Calculated properties

r2SCAN+rVV10 gives a shorted capacitor of wurtzite Al0.67Sc0.33N (0001) between Al(111) electrodes (8 cation planes thick, ordered alloy with zigzag chains of the rarer cation, fcc Al strained to fit the film, abrupt single-domain model, polarized from bottom to top, with one N vacancy in the layer of cation plane 2 from the bottom, one per 55 Å², neutral cell, planes counted from the interface that the polarization points away from) (remark: not checked against measurements; an electrode reconstructed) an average atoms-in-molecules (AIM) charge per cation in cation layer 7 of 2.23 e and an average atoms-in-molecules (AIM) charge per cation in cation layer 8 of 2.05 e.

ωB97X-D3(BJ) predicts that the ZnCl<sub>2</sub>·CH<sub>3</sub>CH(CH<sub>3</sub>)OH reactant complex preceding gas-phase protolysis to Zn(CH<sub>3</sub>CH(CH<sub>3</sub>)O)Cl + HCl (multiplicity = 1) has an entropy relative to the separated reactants at 298 K and 1 bar of -138.3 J/(mol K) and a sum of Hirshfeld charges on the atoms of the first reactant of -0.21 e.

HSE06 on r2SCAN geometries predicts that an In atom (bonded to 6 O at 2.07 to 2.58 Å) in amorphous In-Ga-Zn oxide (In:Ga:Zn = 5:1:6) (defect-free, quenched sample 6) (remark: such values missed their lab check, which had only other elements; a learned potential made the glass) has a ¹¹⁵In quadrupolar coupling constant C_Q of 260 MHz.

transition-state theory on r2SCAN+rVV10 gives the reaction AlCl3(g) → AlCl2* + Cl* (dissociative adsorption; AlCl2 goes to the N atom and Cl to the In atom) at two bonded surface atoms (bare In and bare N) on clean InN(10-10) (1.61 nm² cell) (remark: this method missed its lab check on barriers; the saddle may be that of another motion) a base-10 logarithm of the rate constant (s⁻¹) at 400 °C, with the adsorbed state as the initial state of 8.8, a base-10 logarithm of the rate constant (s⁻¹) at 550 °C, with the adsorbed state as the initial state of 9.5 and a base-10 logarithm of the rate constant (s⁻¹) at 700 °C, with the adsorbed state as the initial state of 10.0.

RPBE//r2SCAN+rVV10 predicts that the etch step (*Ge)(*GeH)2GeF + HF(g) + HF(g) → (*GeH)2GeF2 + *GeH + HF(g) (HF breaking the Ge-Ge back bond, with a second HF as the proton's relay) on Ge(110), with one H on each top Ge atom (1.36 nm² cell) (remark: r2SCAN+rVV10 missed its lab check on barriers; the relay never takes the proton) has an activation energy E<sub>a</sub> with respect to the adsorbed reactant state of 1.89 eV, a relative TS energy (separated reactants = 0) of 1.41 eV and a backward barrier from the surface-bound products of 1.41 eV.

r2SCAN+rVV10 predicts that a bilayer of SnSSe (S-Sn-Se from the bottom) in AbC BaC stacking (sites labeled bottom to top, uppercase for anions and lowercase for cations) has a vertical separation between the closest atomic planes of neighboring layers of 3.070 Å, an interlayer shear mode frequency in the rigid-layer approximation of 17.9 cm⁻¹ and an ω<sub>LBM</sub> (rigid layers) of 28.2 cm⁻¹.

r²SCAN gives an O atom (bonded to 2 Ga and 1 Zn; 3.94 Å from the defect) at interstitial H (charge +1; as a hydroxyl; nearest metals Ga at 2.4 Å, Ga at 2.4 Å, Ga at 2.6 Å, Zn at 2.7 Å and Zn at 3.1 Å) in amorphous Ga-Zn-O with Ga:Zn = 5:1 (remark: not checked against measurements; a learned potential made the glass; without the cell's charged background, about 0.2 eV higher per unit of positive charge; with the core hole its sign may differ) an O 1s BE shift (initial state only) vs. mean O BE of the defect-free film of -0.45 eV and a change in the atom's initial-state O 1s binding energy on introducing the defect of -0.08 eV.

HSE predicts that an Os substitutional on Si in 4H-silicon carbide (P6<sub>3</sub>mc, No. 186) (4H polytype, charge +1, spin 1/2, on the quasi-cubic site of Si, about Cs symmetry, nucleus: Os with 4 C at 1.95 to 1.98 Å, part of the defect and with the most spin) (remark: transition-metal guests' couplings missed their lab check; much of the isotropic part may be the PAW potential's error; the PAW potential made test molecules' isotropic parts too large; the orbital term is left out, and may be large; the isotropic part lacks core polarization; in a test radical the isotropic part was over 25% off the all-electron value) has an isotropic hyperfine parameter a of ¹⁸⁹Os of -182 MHz.

HSE06 + transition-state theory with r2SCAN prefactors gives interstitial H in amorphous In-Ga-Zn oxide (In:Ga:Zn = 1:3:6) (154-atom sample no. 7) (remark: a learned potential made the glass; the activation energy is too high, to judge by measurements) a base-10 logarithm of the defect diffusivity in cm²/s at 100 °C, Fermi energy at the conduction band edge, with trapping at charge -1 of -15.7, a base-10 logarithm of the defect diffusivity in cm²/s at 200 °C, Fermi energy at the conduction band edge, with trapping at charge -1 of -12.6, a base-10 logarithm of the defect diffusivity in cm²/s at 300 °C, Fermi energy at the conduction band edge, with trapping at charge -1 of -10.6 and a base-10 logarithm of the defect diffusivity in cm²/s at 400 °C, Fermi energy at the conduction band edge, with trapping at charge -1 of -9.3.

ωB97X-D3(BJ) predicts that the exchange reaction TiH<sub>2</sub>Cl<sub>2</sub>(g) + SiH<sub>4</sub>(g) → TiH<sub>3</sub>Cl(g) + SiH<sub>3</sub>Cl(g) has a reaction entropy ΔS<sub>r</sub> (298 K, 1 bar) of 8.7 J/(mol K) and a ΔZPE of reaction of -2.7 kJ mol⁻¹.

r2SCAN ΔSCF on r2SCAN+rVV10 geometries predicts that a C atom (bonded to 3 H and Al; one of 3 alike) of intact adsorbed AlMe3 on amorphous Si2N2O with 1.7 NH2, 3.4 OH and 3.4 NH per nm² (coverage 0.85 per nm²) (remark: not checked against measurements; one small patch, and a learned potential made the glass; the surface is metastable, as it has a lower form) has a C 1s core-level shift with respect to C bound to 3 H and Al in gaseous TMA of -1.58 eV, an initial-state term of the carbon 1s core-level shift (CLS), taking carbon bonded to 3 H and Al in an isolated Al(CH₃)₃ molecule as zero of -0.59 eV and a final-state (screening) contribution to the C 1s core-level shift relative to C bonded to 3 H and Al in gaseous AlMe3 of -0.99 eV.

HSE gives B on Al's site next to Be on Al's site in wurtzite AlN (P63mc) (in its lowest form at each charge) (remark: not checked against measurements) a V<sub>rel</sub> (q = 0) of -11.4 Å3, a strain derivative of the formation energy in charge state 0 under tensile biaxial strain in the (001) plane of 202 meV/%, a dE_f/dε for uniaxial stress ∥ [100] (ε > 0 in tension, q = 0, min. over orientations) of 35 meV/% and a highest slope of formation energy vs. tensile strain among defect orientations, uniaxial stress along [100], charge 0 of 105 meV/%.

PBEsol ΔSCF on r2SCAN+rVV10 geometries gives a C atom (bonded to 3 H and O; one of 3 alike) of intact adsorbed Si(nPr)(OMe)3 on Ru(0001) with a quarter monolayer of atomic oxygen adsorbed at hcp hollows in a (2×2) arrangement (θ = 0.57 nm⁻²) (remark: not checked against measurements) a core-level C 1s binding-energy shift (relative to C bonded to 3 H and O in gaseous Si(nPr)(OMe)3, a mean over 3 such atoms, after adding the adsorbate-free surface's work function) of -0.70 eV.

r²SCAN predicts that an In atom (bonded to 6 O at 2.08 to 2.58 Å) in amorphous indium gallium zinc oxide with an atomic ratio of In:Ga:Zn = 10:1:1 (pristine, quenched model 5) (remark: such values missed their lab check, which had only other elements; a learned potential made the glass) has a ¹¹⁵In quadrupolar coupling constant C_Q of -330 MHz and an electric field gradient asymmetry parameter of 0.74.

r2SCAN+rVV10 predicts that initially pristine α-Al<sub>2</sub>O<sub>3</sub>(1-102) after substitution of 2 Br for each of 6.6 O atoms per nm² (periodic surface cell, 1.22 nm² in area) (remark: a rebuilt layer, which a real surface needn't reach) has a ⟨q<sub>Bader</sub>⟩ before modification, surface Al sites taking up 1 added Br of 2.59 e, a post-modification mean Bader charge of surface Al bound to 1 added Br of 2.54 e, a mean d(Al–O) of intact back bonds, pre-modification, surface Al receiving 1 added Br of 1.916 Å and an average backbond length to O after the modification for surface Al bound to 1 of the added Br (intact backbonds only) of 1.770 Å.

r2SCAN ΔSCF predicts that a defect pair of antisite N on the B sublattice and antisite N on the B sublattice in hexagonal boron nitride (at the measured lattice, charge 0, atom: N with 3 B at 1.44 Å, 3.1 Å from the defect) (remark: such values missed their lab check) has a binding-energy shift of the N 1s photoemission peak from its position in the defect-free material of -0.23 eV, an initial-state component of the nitrogen 1s XPS chemical shift, referenced to the defect-free host of -0.23 eV and a final-state relaxation contribution to the N 1s BE shift from the perfect-lattice value of 0.00 eV.